DFT results

trigonal manganese bromide (P-3m1, #164) by HSE06 => spin-alignment-induced bandgap narrowing in HSE06 0.62 eV, HSE06 electronic gap with all magnetic moments aligned parallel 3.95 eV